Simulation summary

| compound | symmetry | system | functional | result |
|---|---|---|---|---|
| titanium triselenide (TiSe3) | P2_1/m, no. 11 | - | rVV10 | density of states within about 0.4 eV of the Fermi energy 0.231 states/eV per atom; GH 16.83 GPa; modulus of elasticity (Hill average) 43.47 GPa; ν (Hill average) 0.291 |
| Cu3SbTe4 | C2/m, no. 12 | - | HSE12 | density of states within about 0.4 eV of the Fermi energy 0.305 states/eV per atom; max. Γ phonon freq. (computed cell) 212.1 cm⁻¹ |
| Ta3NbAs4Se4 | Pm, no. 6 | - | BEEF-vdW | density of states within about 0.4 eV of the Fermi energy 0.565 states/eV per atom |
| Ta2Ni4Al3Ga3 | I4/mmm, no. 139 | cell parameters taken from V2Ni4Al3Ga3 | DFT (LDA) | density of states within about 0.4 eV of the Fermi energy 0.407 states/eV per atom |